Computed values

Within r2SCAN+rVV10, orthorhombic Sr2Si5N8 in Pmn21 is found to have a compression modulus of 171 GPa. Within r2SCAN, CaGa5O8 in F-43m is found to have a compression modulus of 168 GPa. Within r2SCAN, cadmium tin diphosphide chalcopyrite is found to have a compression modulus of 65 GPa. monoclinic AgPS3 in C2/m was studied in r2SCAN, where its compression modulus equals 17 GPa.